DFT results

Bi4Te3Se3 [#160] was studied in perturbation theory (r²SCAN), where its clamped-ion permittivity ε∞ used for AMSET transport calculations equals 19.1.

Cu2HgSiTe2S2 [#5] was studied in perturbation theory (r²SCAN), where its clamped-ion permittivity ε∞ used for AMSET transport calculations equals 10.9.

WTeS [P-3m1] was studied in perturbation theory (r²SCAN), where its clamped-ion permittivity ε∞ used for AMSET transport calculations equals 12.7.

Within perturbation theory (r²SCAN), orthorhombic stannous tungstate is found to have a clamped-ion permittivity ε∞ used for AMSET transport calculations of 6.4.

MgGa2N2 [#166] was studied in perturbation theory (r²SCAN), where its clamped-ion permittivity ε∞ used for AMSET transport calculations equals 6.5.

Within perturbation theory (r²SCAN), Mg4CdSe5 [Cmc21] (temperature: 900, bands: hse06, carriers: electrons, doping: 19) is found to have a clamped-ion permittivity ε∞ used for AMSET transport calculations of 4.6.

AsSe2 [#4] was studied in perturbation theory (r²SCAN), where its clamped-ion permittivity ε∞ used for AMSET transport calculations equals 10.2.

CuGa3As2Te2 [#115] was studied in perturbation theory (r²SCAN), where its clamped-ion permittivity ε∞ used for AMSET transport calculations equals 12.6.

Within perturbation theory (r²SCAN), Ba3Rh(CN)3 [#176] is found to have a clamped-ion permittivity ε∞ used for AMSET transport calculations of 6.1.

Within perturbation theory (r²SCAN), CdV2O6 [Pbcn] is found to have a clamped-ion permittivity ε∞ used for AMSET transport calculations of 6.0.

chalcopyrite BeSiAs2 [I-42d] was studied in perturbation theory (r²SCAN), where its clamped-ion permittivity ε∞ used for AMSET transport calculations equals 9.6.

Within perturbation theory (r²SCAN), orthorhombic perovskite SZO [#62] is found to have a clamped-ion permittivity ε∞ used for AMSET transport calculations of 4.2.

Within perturbation theory (r²SCAN), indium monoselenide [#186] (temperature: 600, bands: hse06, carriers: electrons, doping: 19) is found to have a clamped-ion permittivity ε∞ used for AMSET transport calculations of 7.1.

Within perturbation theory (r²SCAN), Ag2CdSiTe4 [#82] is found to have a clamped-ion permittivity ε∞ used for AMSET transport calculations of 9.1.

Within perturbation theory (r²SCAN), AgBe2GaTe4 [#121] is found to have a clamped-ion permittivity ε∞ used for AMSET transport calculations of 8.3.

Within perturbation theory (r²SCAN), K3SiTe3 [#12] is found to have a clamped-ion permittivity ε∞ used for AMSET transport calculations of 4.6.